First-principles data

With DFT (r2SCAN), we obtain for strontium indium germanide (SrIn4Ge2) (Cmmm) a volume-normalized absorption cross section of a small nanosphere in water (400–700 nm) of 11 μm²/μm³ and a volume-normalized absorption cross section of a small nanosphere in water (700–1350 nm) of 3.1 μm²/μm³.

Calculations on the Zn-In-Bi compound ZnIn9Bi2 (P4/mmm) with DFT (r2SCAN) yield a free-carrier plasma frequency of 6.61 eV, a √⟨v_F²⟩ of 9.84 ×10⁵ m/s, a λ × ρ_0 of 12.0 ×10⁻¹⁶ Ω m², an ω_p,min of 4.05 eV, a largest principal plasma frequency of 7.58 eV and a resistivity × MFP along the best axis of 9.45 ×10⁻¹⁶ Ω m².

Calculations on platinum indium arsenide (Pt6InAs) (P4/mmm) with DFT (r2SCAN) yield an average volume of platinum atoms by Bader partitioning of 16.8 Å^3, an average volume of indium atoms by Bader partitioning of 12.8 Å^3 and an average volume of arsenic atoms by Bader partitioning of 13.6 Å^3.

Calculations on hafnium titanium silicide (HfTi3Si4) (Pm) with DFT (r2SCAN) yield a L* of 75, a colour parameter a* of 1, a CIELAB b* (+ yellow, − blue) of 4 and a C*_ab of 4.

With DFT (r2SCAN), we obtain for the Ca-Rh-Ga compound Ca6RhGa2 (P-62m) a reflectivity for light of wavelength 450 nm of 52 %, a reflectivity for light of wavelength 550 nm of 64 %, a reflectivity for light of wavelength 633 nm of 65 % and a reflectivity for light of wavelength 650 nm of 65 %.

With DFT (r2SCAN), we obtain for GePoO4 (I41/amd) an ab-plane hole mass of 0.54 m0 and a c-axis hole effective mass of 6.7 m0.

Calculations on Ca2Rh2Al (C2/c) with DFT (r2SCAN) yield a minimum rhodium–aluminum bond distance d_min of 2.46 Å and a minimum calcium–rhodium bond distance d_min of 2.97 Å.

Calculations on FrSeF6 (R-3m) with hybrid DFT (HSE06) yield a calculated minimum direct band gap of 1.91 eV and a calculated energy gap including spin-orbit interaction of 1.77 eV.